First-principles data

formula & space group & system & theory & remark & result \\
\hline
hexagonal NiMoP$_{2}$ & No. 194 & holes & HSE06 + SOC & - & Seebeck coefficient at 300 K (doping 1e+21 per cm³) 1 μV/K \\
Sr2NiAuIn4 & Amm2 & 197Au Mössbauer spectrum & DFT (r2SCAN) & - & quadrupole splitting (Au) 1.02 mm/s; field gradient Vzz (Au) 9.10 ×10²¹ V/m²; field gradient's asymmetry (Au) 0.61 \\
orthorhombic FeV$_{12}$Si$_{3}$ & No. 47 & - & r2SCAN + SOC & - & orbital moments (spins along b, Fe) 0.027 μB; orbital moments (spins along c, Fe) 0.028 μB \\
monoclinic NbLaCa$_{2}$O$_{6}$ & No. 7 & Ca vacancy (V$_{\mathrm{Ca}}$), site 2a: 0.23 0.25 0.75 & r2SCAN with HSE06 band edges & further charges may be stable & unpaired electrons (charge -1) 1 \\
orthorhombic CoDyC$_{2}$ & No. 38 & - & DFT (r2SCAN) & - & lowest plasmon 16.21 eV; width of hyperbolic range 0.27 eV \\
monoclinic Ca$_{4}$Si$_{2}$O$_{7}$F$_{2}$ & No. 14 & O-on-F antisite (O$_{\mathrm{F}}$), 4e position (0.43, 0.51, 0.6), grown under conditions most conducive to this defect & r2SCAN with HSE06 band edges & - & formation energy with Fermi level in mid gap 0.25 eV \\
trigonal ScHgTlBr$_{6}$ & No. 149 & - & r2SCAN+rVV10 & - & field gradient Vzz (Hg) 0.77 ×10²¹ V/m²; field gradient's asymmetry (Hg) 0.00; quadrupole coupling size (Hg) 7.23 MHz; highest NQR line (Hg) 3.61 MHz \\
trigonal Sn$_{2}$TiBa$_{3}$O$_{9}$ & No. 164 & holes & HSE06 + SOC & - & Seebeck coefficient at 600 K (doping 1e+18 per cm³) 800 μV/K; Seebeck coefficient at 600 K (doping 1e+19 per cm³) 601 μV/K; Seebeck coefficient at 600 K (doping 1e+20 per cm³) 403 μV/K; Seebeck coefficient at 600 K (doping 1e+21 per cm³) 207 μV/K \\
rhombohedral Al$_{4}$AuLaGe$_{2}$ & No. 166 & - & DFT (r2SCAN) & - & quadrupole coupling size (Au) 77.5 MHz; highest NQR line (Au) 38.7 MHz \\
orthorhombic SmCsSiS$_{4}$ & No. 19 & - & r2SCAN+rVV10 & - & rms displacement at 298 K (Si, a) 0.098 Å; rms displacement at 298 K (Si, b) 0.099 Å; rms displacement at 298 K (Si, c) 0.105 Å; rms displacement at 298 K (S, a) 0.112 Å; rms displacement at 298 K (S, b) 0.114 Å; rms displacement at 298 K (S, c) 0.112 Å \\
monoclinic Sc$_{2}$GeO$_{5}$ & No. 15 & holes & HSE06 + SOC & - & Seebeck coefficient at 600 K (doping 1e+21 per cm³) 119 μV/K \\
cubic FeNi$_{2}$S$_{4}$ & No. 227 & - & DFT (r2SCAN) & - & mean spins by Hirshfeld partitioning (Fe) 3.27 μB \\
YAM (Al$_{2}$Y$_{4}$O$_{9}$) & - & native Y interstitial (Y$_{\mathrm{i}}$), in the growth environment that most promotes this defect & r2SCAN with HSE06 band edges & - & formation energy with Fermi level in mid gap -0.71 eV \\
monoclinic Bi$_{3}$AuRh & No. 14 & - & r2SCAN+rVV10 & - & field gradient's asymmetry (Rh) 0.25; field gradient Vzz (Au) -8.81 ×10²¹ V/m²; field gradient's asymmetry (Au) 0.29; quadrupole coupling size (Au) 116 MHz; highest NQR line (Au) 59.1 MHz \\
hexagonal In$_{6}$IrSb$_{2}$ & No. 189 & 193Ir Mössbauer spectrum & r2SCAN+rVV10 & - & quadrupole splitting (Ir) 1.12 mm/s; field gradient Vzz (Ir) 7.25 ×10²¹ V/m²; field gradient's asymmetry (Ir) 0.00 \\
tetragonal Pt$_{3}$TaLa$_{2}$Si$_{4}$ & No. 115 & - & DFT (r2SCAN) & - & quadrupole coupling size (Ta) 93.2 MHz; highest NQR line (Ta) 20.0 MHz \\
α-TeO$_{2}$ & - & Cu interstitial defect (Cu$_{\mathrm{i}}$), in the growth environment that most promotes this defect & r2SCAN with HSE06 band edges & - & formation energy with Fermi level in mid gap 1.38 eV \\
cubic Fe$_{4}$Cu$_{3}$HoO$_{12}$ & No. 204 & at 300 kelvin & r2SCAN+U & - & frequency below which heat is carried in 100 nm grains (50%) 147 cm-1; frequency below which heat is carried in 100 nm grains (90%) 514 cm-1 \\
amorphous SiLaON (31.5 at.% Si, 9.4 at.% La, 23 at.% O and 36 at.% N) & - & - & r2SCAN+U with HSE06's shift & a learned potential made the glass & calculated Tauc gap 4.423 eV; refractive index at 633 nm 1.979 \\
Ni2InO4 & Fd-3m & - & r2SCAN+U & - & wavelength (dip in reflectance) 600 nm; reflectance (dip in reflectance) 5 % \\
Cs2AgSbCl6 double perovskite & Fm-3m & - & revTPSS & - & energy of formation -1.3 eV per atom \\
orthorhombic Rh$_{4}$Ni$_{4}$Cr$_{3}$ & No. 71 & - & DFT (r2SCAN) & - & energy of formation 0.0 eV per atom \\
Ta3Nb3Au & P-1 & 197Au Mössbauer spectrum & DFT (r2SCAN) & - & quadrupole splitting (Au) 0.99 mm/s; field gradient Vzz (Au) 8.73 ×10²¹ V/m²; field gradient's asymmetry (Au) 0.64 \\
monoclinic NbLaBa$_{2}$O$_{6}$ & No. 12 & O vacancy (V$_{\mathrm{O}}$), Wyckoff site 4i, x = 0.27, y = 0, z = 0.2 & DD-RSH-CAM & further charges may be stable & transition level below conduction band (+1/0) 0.73 eV \\
orthorhombic Zn$_{9}$Au$_{4}$Ti$_{11}$ & No. 65 & - & DFT (r2SCAN) & - & field gradient Vzz (Au) -16.5 ×10²¹ V/m²; field gradient's asymmetry (Au) 0.11; quadrupole coupling size (Au) 218 MHz; highest NQR line (Au) 109 MHz \\
orthorhombic La$_{4}$SiO$_{8}$ & No. 62 & native Si interstitial (Si$_{\mathrm{i}}$), in the growth environment that most promotes this defect & r2SCAN with HSE06 band edges & further charges may be stable & formation energy with Fermi level at valence band top (charge +1) -0.10 eV \\
monoclinic AgCuNa$_{4}$P$_{2}$ & No. 12 & - & r2SCAN shifted to the HSE06 gap & - & refractive index at 589 nm 3.30 \\
cubic ReCeRa$_{2}$O$_{6}$ & No. 225 & - & r2SCAN + SOC & - & magnetic anisotropy constant 2.56 MJ/m³; magnetic anisotropy energy 2.5 meV per magnetic atom \\
hcp Lu(10$\bar{1}$1)/cubic Y$_{3}$Al$_{5}$O$_{12}$(110) & - & - & r2SCAN+rVV10 & - & interface dipole 1.60 eV \\
rhombohedral V$_{3}$TaSe$_{8}$ & No. 166 & - & r2SCAN + SOC & - & orbital moments (spins along c, Ta) 0.001 μB; orbital moments (spins along a, Ta) -0.012 μB; orbital moments (spins along a, V) -0.019 μB \\
Sr4Rh2Ag & Cm & - & DFT (r2SCAN) & - & net moment 0.0 μB per atom \\
triclinic RuP$_{3}$O$_{9}$ & No. 2 & - & DFT (r2SCAN) & - & rms displacement along one axis at 298 K (Ru) 0.071 Å; rms displacement along one axis at 298 K (P) 0.077 Å; rms displacement along one axis at 298 K (O) 0.101 Å \\